Simulation summary

formula & symmetry & system & method & remark & result \\
\hline
sapphire (aluminium oxide) & - & Zr-for-Al substitution neighboring H in an interstitial position (Zr_Al–Hᵢ), ground-state structure at each charge state q & DFT-r2SCAN & the supercell may bias an open shell's anisotropy; not checked against measurements & algebraically smallest eigenvalue of Pij, the elastic dipole tensor, in the -1 charge state with EF at the valence-band edge (positive if the crystal expands) 12.1 eV; middle principal elastic dipole moment at charge -1, Fermi level at VBM (sign convention: positive expands the crystal) 32.2 eV; largest principal value of the elastic dipole tensor in charge state -1 with the Fermi level at the VBM (positive for lattice expansion) 33.5 eV \\
alpha-quartz silicon dioxide & P3₂21, trigonal & C-for-O substitution neighboring K in an interstitial position (C_O–Kᵢ), ground-state structure at each charge state q & DFT-r2SCAN & the supercell may bias an open shell's anisotropy; depends on the cell's size; not checked against measurements & algebraically smallest eigenvalue of Pij, the elastic dipole tensor, in the +1 charge state with EF at the valence-band edge (positive if the crystal expands) 5.4 eV; middle principal elastic dipole moment at charge +1, Fermi level at VBM (sign convention: positive expands the crystal) 8.9 eV; largest principal value of the elastic dipole tensor in charge state +1 with the Fermi level at the VBM (positive for lattice expansion) 14.4 eV \\
4H-silicon carbide & - & N-for-C substitution neighboring a Sc-for-Si substitution (N_C–Sc_Si), ground-state structure at each charge state q & DD-r²SCAN & not checked against measurements & minimum principal component of the elastic dipole tensor for q = 0 (positive = expansive) 3.5 eV; P2 (q = 0), elastic dipole tensor eigenvalue with P1 ≤ P2 ≤ P3 (positive for expansion) 9.7 eV; maximum eigenvalue of the elastic dipole tensor Pij for q = 0 (positive = expansive) 15.3 eV \\
baddeleyite-type hafnium dioxide & - & Si-for-Hf substitution neighboring a Ti-for-Hf substitution (Si_Hf–Ti_Hf), ground-state structure at each charge state q & DD-r²SCAN & the supercell may bias an open shell's anisotropy; not checked against measurements & algebraically smallest eigenvalue of Pij, the elastic dipole tensor, in the -1 charge state with EF at the valence-band edge (positive if the crystal expands) -9.9 eV; middle principal elastic dipole moment at charge -1, Fermi level at VBM (sign convention: positive expands the crystal) -1.3 eV; largest principal value of the elastic dipole tensor in charge state -1 with the Fermi level at the VBM (positive for lattice expansion) 6.4 eV \\
diamond cubic Si & Fd-3m & Se on Si's site next to Te on Si's site, in its lowest form at each charge & DD-r²SCAN & - & algebraically smallest eigenvalue of Pij, the elastic dipole tensor, in the +1 charge state with EF at the valence-band edge (positive if the crystal expands) 8.4 eV; middle principal elastic dipole moment at charge +1, Fermi level at VBM (sign convention: positive expands the crystal) 8.4 eV; largest principal value of the elastic dipole tensor in charge state +1 with the Fermi level at the VBM (positive for lattice expansion) 15.9 eV \\
sinoite (disilicon dinitride oxide) & - & P-for-Si substitution neighboring H in an interstitial position (P_Si–Hᵢ), ground-state structure at each charge state q & DFT-r2SCAN & not checked against measurements & algebraically smallest eigenvalue of Pij, the elastic dipole tensor, in the -2 charge state with EF at the valence-band edge (positive if the crystal expands) 12.9 eV; middle principal elastic dipole moment at charge -2, Fermi level at VBM (sign convention: positive expands the crystal) 15.4 eV; largest principal value of the elastic dipole tensor in charge state -2 with the Fermi level at the VBM (positive for lattice expansion) 22.5 eV \\
bixbyite In2O3 & Ia-3 & N on O's site next to Sn on In's site, in its lowest form at each charge & DFT-r2SCAN & the supercell may bias an open shell's anisotropy; not checked against measurements & algebraically smallest eigenvalue of Pij, the elastic dipole tensor, in the +1 charge state with EF at the valence-band edge (positive if the crystal expands) -1.0 eV; middle principal elastic dipole moment at charge +1, Fermi level at VBM (sign convention: positive expands the crystal) 0.0 eV; largest principal value of the elastic dipole tensor in charge state +1 with the Fermi level at the VBM (positive for lattice expansion) 2.2 eV \\
rutile SnO2 & P42/mnm & Ga on Sn's site next to Nb on Sn's site, in its lowest form at each charge & HSEsol & the supercell may bias an open shell's anisotropy; not checked against measurements & algebraically smallest eigenvalue of Pij, the elastic dipole tensor, in the +1 charge state with EF at the valence-band edge (positive if the crystal expands) -14.2 eV; middle principal elastic dipole moment at charge +1, Fermi level at VBM (sign convention: positive expands the crystal) -10.2 eV; largest principal value of the elastic dipole tensor in charge state +1 with the Fermi level at the VBM (positive for lattice expansion) 1.1 eV \\
zinc(II) oxide (ZnO) & - & Cu-for-Zn substitution neighboring an In-for-Zn substitution (Cu_Zn–In_Zn), ground-state structure at each charge state q & DFT-r2SCAN & not checked against measurements & algebraically smallest eigenvalue of Pij, the elastic dipole tensor, in the +1 charge state with EF at the valence-band edge (positive if the crystal expands) 5.5 eV; middle principal elastic dipole moment at charge +1, Fermi level at VBM (sign convention: positive expands the crystal) 8.0 eV; largest principal value of the elastic dipole tensor in charge state +1 with the Fermi level at the VBM (positive for lattice expansion) 10.6 eV \\
HZO (HfZrO₄) & Pc, monoclinic & La-for-Zr substitution neighboring an Y-for-Hf substitution (La_Zr–Y_Hf), ordered alloy, lowest-energy configuration for each charge state & DFT-r2SCAN & not checked against measurements & minimum principal component of the elastic dipole tensor for q = 0 (positive = expansive) 23.2 eV; P2 (q = 0), elastic dipole tensor eigenvalue with P1 ≤ P2 ≤ P3 (positive for expansion) 27.7 eV; maximum eigenvalue of the elastic dipole tensor Pij for q = 0 (positive = expansive) 33.2 eV \\
gallium(III) nitride (GaN) & - & Zn-for-Ga substitution neighboring F in an interstitial position (Zn_Ga–Fᵢ), ground-state structure at each charge state q & DFT-HSE06 & not checked against measurements & algebraically smallest eigenvalue of Pij, the elastic dipole tensor, in the -1 charge state with EF at the valence-band edge (positive if the crystal expands) 11.1 eV; middle principal elastic dipole moment at charge -1, Fermi level at VBM (sign convention: positive expands the crystal) 12.4 eV; largest principal value of the elastic dipole tensor in charge state -1 with the Fermi level at the VBM (positive for lattice expansion) 20.4 eV \\
theta-TaN & P-6m2 & S on N's site next to a vacancy of N, in the lowest form on its migration path & DFT-r2SCAN & a rival form or path lies close; not checked against measurements & lowest principal value of the force dipole tensor (positive when it dilates the crystal) 19.4 eV; middle principal value of the elastic dipole tensor Pij (positive = expands the crystal) 21.4 eV; largest eigenvalue of the defect force-dipole tensor (positive when the defect expands the lattice) 21.4 eV \\
wurtzite beryllia & - & Li-for-Be substitution neighboring a Li-for-Be substitution (Li_Be–Li_Be), ground-state structure at each charge state q & DD-r²SCAN & not checked against measurements & algebraically smallest eigenvalue of Pij, the elastic dipole tensor, in the -1 charge state with EF at the valence-band edge (positive if the crystal expands) 5.3 eV; middle principal elastic dipole moment at charge -1, Fermi level at VBM (sign convention: positive expands the crystal) 19.3 eV; largest principal value of the elastic dipole tensor in charge state -1 with the Fermi level at the VBM (positive for lattice expansion) 19.6 eV \\
bixbyite yttrium(III) oxide & - & Ge-for-Y substitution neighboring a native O interstitial (Ge_Y–Oᵢ), ground-state structure at each charge state q & DD-r²SCAN & the supercell may bias an open shell's anisotropy; not checked against measurements & algebraically smallest eigenvalue of Pij, the elastic dipole tensor, in the +2 charge state with EF at the valence-band edge (positive if the crystal expands) -6.6 eV; middle principal elastic dipole moment at charge +2, Fermi level at VBM (sign convention: positive expands the crystal) -5.2 eV; largest principal value of the elastic dipole tensor in charge state +2 with the Fermi level at the VBM (positive for lattice expansion) 1.3 eV \\
zinc-blende GaP & F-43m & Sn on Ga's site next to a vacancy of Ga, in the lowest form on its migration path & DFT-r2SCAN & a rival form or path lies close; not checked against measurements & algebraically smallest eigenvalue of Pij, the elastic dipole tensor, in the -2 charge state with EF at the valence-band edge (positive if the crystal expands) -2.8 eV; middle principal elastic dipole moment at charge -2, Fermi level at VBM (sign convention: positive expands the crystal) -1.7 eV; largest principal value of the elastic dipole tensor in charge state -2 with the Fermi level at the VBM (positive for lattice expansion) -1.3 eV \\
beta-silicon nitride & - & Fe-for-Si substitution (Fe_Si), ground-state structure at each charge state q & DD-r²SCAN & the supercell may bias an open shell's anisotropy; not checked against measurements & algebraically smallest eigenvalue of Pij, the elastic dipole tensor, in the -2 charge state with EF at the valence-band edge (positive if the crystal expands) 12.8 eV; middle principal elastic dipole moment at charge -2, Fermi level at VBM (sign convention: positive expands the crystal) 18.7 eV; largest principal value of the elastic dipole tensor in charge state -2 with the Fermi level at the VBM (positive for lattice expansion) 22.1 eV \\
HfSiO4 & I41/amd & Ti on Hf's site next to a vacancy of O, in its lowest form at each charge & DFT-r2SCAN & not checked against measurements & minimum principal component of the elastic dipole tensor for q = 0 (positive = expansive) -16.9 eV; P2 (q = 0), elastic dipole tensor eigenvalue with P1 ≤ P2 ≤ P3 (positive for expansion) -12.3 eV; maximum eigenvalue of the elastic dipole tensor Pij for q = 0 (positive = expansive) -12.1 eV \\
monoclinic zirconium oxide & P2₁/c, monoclinic & C-for-O substitution neighboring a Ge-for-Zr substitution (C_O–Ge_Zr), ground-state structure at each charge state q & DFT-r2SCAN & not checked against measurements & algebraically smallest eigenvalue of Pij, the elastic dipole tensor, in the +2 charge state with EF at the valence-band edge (positive if the crystal expands) -5.2 eV; middle principal elastic dipole moment at charge +2, Fermi level at VBM (sign convention: positive expands the crystal) 13.6 eV; largest principal value of the elastic dipole tensor in charge state +2 with the Fermi level at the VBM (positive for lattice expansion) 16.4 eV \\
wurtzite AlN & P63mc & Ca on Al's site next to Ti on Al's site, in its lowest form at each charge & DFT-HSE06 & not checked against measurements & minimum principal component of the elastic dipole tensor for q = 0 (positive = expansive) 14.0 eV; P2 (q = 0), elastic dipole tensor eigenvalue with P1 ≤ P2 ≤ P3 (positive for expansion) 22.1 eV; maximum eigenvalue of the elastic dipole tensor Pij for q = 0 (positive = expansive) 22.9 eV \\
diamond-cubic Ge & Fd-3m & Ni on Ge's site, in its lowest form at each charge & DFT-HSE06 & - & algebraically smallest eigenvalue of Pij, the elastic dipole tensor, in the -2 charge state with EF at the valence-band edge (positive if the crystal expands) -3.5 eV; middle principal elastic dipole moment at charge -2, Fermi level at VBM (sign convention: positive expands the crystal) -3.1 eV; largest principal value of the elastic dipole tensor in charge state -2 with the Fermi level at the VBM (positive for lattice expansion) 3.3 eV \\
zinc-blende InP & F-43m & N on P's site next to a vacancy of P, in its lowest form at each charge & DFT-HSE06 & - & algebraically smallest eigenvalue of Pij, the elastic dipole tensor, in the +1 charge state with EF at the valence-band edge (positive if the crystal expands) -19.4 eV; middle principal elastic dipole moment at charge +1, Fermi level at VBM (sign convention: positive expands the crystal) -13.1 eV; largest principal value of the elastic dipole tensor in charge state +1 with the Fermi level at the VBM (positive for lattice expansion) -8.8 eV \\
monoclinic gallia & - & S-for-O substitution neighboring an O vacancy defect (S_O–Vac_O), most stable configuration on the diffusion path & DFT-HSE06 & a rival form or path lies close; not checked against measurements & minimum principal component of the elastic dipole tensor for q = 0 (positive = expansive) 1.3 eV; P2 (q = 0), elastic dipole tensor eigenvalue with P1 ≤ P2 ≤ P3 (positive for expansion) 7.7 eV; maximum eigenvalue of the elastic dipole tensor Pij for q = 0 (positive = expansive) 14.7 eV \\
ZrSiO4 & I41/amd & interstitial Au, in the lowest form on its migration path & DFT-HSE06 & a rival form or path lies close; not checked against measurements & algebraically smallest eigenvalue of Pij, the elastic dipole tensor, in the -1 charge state with EF at the valence-band edge (positive if the crystal expands) 16.3 eV; middle principal elastic dipole moment at charge -1, Fermi level at VBM (sign convention: positive expands the crystal) 22.0 eV; largest principal value of the elastic dipole tensor in charge state -1 with the Fermi level at the VBM (positive for lattice expansion) 25.7 eV \\
alpha-quartz germanium oxide & P3₁21, trigonal & Al-for-Ge substitution neighboring an O vacancy defect (Al_Ge–Vac_O), ground-state structure at each charge state q & DD-r²SCAN & the pair may not be bound; not checked against measurements & algebraically smallest eigenvalue of Pij, the elastic dipole tensor, in the -1 charge state with EF at the valence-band edge (positive if the crystal expands) -4.5 eV; middle principal elastic dipole moment at charge -1, Fermi level at VBM (sign convention: positive expands the crystal) -0.7 eV; largest principal value of the elastic dipole tensor in charge state -1 with the Fermi level at the VBM (positive for lattice expansion) 2.3 eV \\
gallium(III) arsenide (GaAs) & - & Ga antisite on the As site neighboring Li in an interstitial position (Ga_As–Liᵢ), ground-state structure at each charge state q & DFT-r2SCAN & - & algebraically smallest eigenvalue of Pij, the elastic dipole tensor, in the -1 charge state with EF at the valence-band edge (positive if the crystal expands) 4.4 eV; middle principal elastic dipole moment at charge -1, Fermi level at VBM (sign convention: positive expands the crystal) 4.4 eV; largest principal value of the elastic dipole tensor in charge state -1 with the Fermi level at the VBM (positive for lattice expansion) 5.9 eV \\
calcium fluoride (CaF₂) & Fm3̄m, cubic & Sn in an interstitial position (Snᵢ), most stable configuration on the diffusion path & DFT-PBEsol & depends on the cell's size; a rival form or path lies close; not checked against measurements & algebraically smallest eigenvalue of Pij, the elastic dipole tensor, in the +2 charge state with EF at the valence-band edge (positive if the crystal expands) 15.8 eV; middle principal elastic dipole moment at charge +2, Fermi level at VBM (sign convention: positive expands the crystal) 15.8 eV; largest principal value of the elastic dipole tensor in charge state +2 with the Fermi level at the VBM (positive for lattice expansion) 17.4 eV \\
carbon (C) & Fd3̄m, cubic & Al at a substitutional site neighboring Al at a substitutional site (Al_C–Al_C), ground-state structure at each charge state q & DFT-r2SCAN & - & algebraically smallest eigenvalue of Pij, the elastic dipole tensor, in the +1 charge state with EF at the valence-band edge (positive if the crystal expands) 22.0 eV; middle principal elastic dipole moment at charge +1, Fermi level at VBM (sign convention: positive expands the crystal) 53.7 eV; largest principal value of the elastic dipole tensor in charge state +1 with the Fermi level at the VBM (positive for lattice expansion) 62.1 eV \\
cadmium telluride (CdTe) & - & O in an interstitial position (Oᵢ), most stable configuration on the diffusion path & DFT-r2SCAN & a rival form or path lies close; not checked against measurements & minimum principal component of the elastic dipole tensor for q = 0 (positive = expansive) 2.2 eV; P2 (q = 0), elastic dipole tensor eigenvalue with P1 ≤ P2 ≤ P3 (positive for expansion) 2.4 eV; maximum eigenvalue of the elastic dipole tensor Pij for q = 0 (positive = expansive) 6.0 eV \\